Simulation summary

| Crystal | Space group | System | Method | Remark | Result |
|---|---|---|---|---|---|
| cubic Al1 Rh1 | Pm-3m | S_i diffusion, S2 atmosphere at 1 bar, treated as a dilute solid solution with no compound precipitation | RPBE + harmonic transition-state theory on rescaled r²SCAN geometries and vibrations | not checked against measurements; the small cell strains the interstitial, raising its energy; the small cell strains the saddle, raising its energy | log10 of the permeability in atoms/(m s) (100 °C) -53.9; log10 of the permeability in atoms/(m s) (400 °C) -22.1; log10 of the permeability in atoms/(m s) (800 °C) -7.3 |
| clean (100) surface of MgO | - | one impact of a neutral 15 eV Ar atom, incident along the normal, aimed at a point 0.1 Å from the middle of the widest gap between the top atoms, on a line that passes 1.40 Å from O at the top and 1.45 Å from Mg at the top, slab at 0 K, depths below the host's highest atom, negative above it | r²SCAN molecular dynamics | the total energy wasn't well conserved; one trajectory, not a mean | gain in potential energy (at 1.3 fs) -0.05 eV; gain in potential energy (at 8.9 fs) -0.04 eV; gain in potential energy (at 16.6 fs) 0.21 eV; gain in potential energy (at 24.4 fs) 1.81 eV; gain in potential energy (at 33.3 fs) 7.05 eV; gain in potential energy (at 35.6 fs) 8.15 eV |
| bare zinc-blende ZnS(110) | - | surface Zn atom (bonded to 3 S, and to Cl of the adsorbate; 0.3 Å below the adsorbate-free surface's top heavy atom) beside intact adsorbed SiMe3Cl, coverage 0.82 × 10¹⁴ cm⁻² | r²SCAN ΔSCF on r²SCAN+rVV10 geometries | its lab check passed, but had no case like this; its calibration, in a metal, may not carry over | core-level Zn 2p3/2 binding energy (from the vacuum level of the adsorbate-free surface, calibrated to one measured line) 1027.39 eV |
| vacant As site near the interface of Al2O3 with As-terminated In0.5Ga0.5As(001) | - | 6.8 Å deep in In0.5Ga0.5As, measured from interface 1 (upper As-terminated (001) face of In0.5Ga0.5As against Al2O3), 2 Ga + 2 In neighbours | HISS | one site in one model; the same calculation in HSE06 missed its lab check | effective correlation energy U (charge +2) -0.58 eV; effective correlation energy U (charge +1) 1.36 eV; effective correlation energy U (charge 0) -0.01 eV |
| amorphous Ga-Zn oxide (Ga:Zn = 1:2) | - | Zn atom (neighbours O at 1.91, 1.97, 1.98 and 2.04 Å; nearest metal Zn at 2.77 Å; 3.56 Å from the defect) at interstitial H (charge +1; as a hydroxyl; nearest metals Ga at 2.5 Å, Zn at 2.6 Å, Zn at 2.7 Å, Ga at 2.8 Å and Zn at 3.0 Å) | r²SCAN | such values missed their lab check; a learned potential made the glass; includes a lasting rearrangement of the glass; the sign means little, as η is near 1 | quadrupole coupling C_Q of ⁶⁷Zn -16.4 MHz; field-gradient asymmetry η 0.94 |
| monoclinic Al7 B1 N8 | Cm | rhenium-for-aluminum substitution, ordered alloy, Wyckoff position 4b, coordinated by 4 N at an average distance of 1.90 Å | HSE | spin-orbit coupling matters here, and is left out; less sure for a partly filled d or f shell; the host's gap may be too narrow | transition level above valence band (+4/+3) 0.54 eV; transition level below conduction band (+4/+3) 4.51 eV; transition level above valence band (+3/+2) 1.40 eV; transition level below conduction band (+3/+2) 3.65 eV; transition level above valence band (+2/+1) 2.40 eV; transition level below conduction band (+2/+1) 2.64 eV |
| Si vacancy near the interface of a pseudomorphic Ge layer grown on Si(001) | - | 7.5 Å on the Si side of interface 1, site bonded to 4 Si atoms | TASK | one site in one model; the same calculation in HSE06 missed its lab check | effective correlation energy U (charge -1) 0.03 eV |
| HfZrO4 | Pc | Ta on Hf's site next to Y on Zr's site, polar orthorhombic phase, Hf and Zr in alternate (001) planes, charge -1, spin 1/2, about C1 symmetry, nucleus: Y with 7 O at 2.19 to 2.37 Å, part of the defect, 3.71 Å from the atom with the most spin | r²SCAN on HSE06 geometries | - | net spin on the atom (in its Voronoi cell) 0.001 electrons |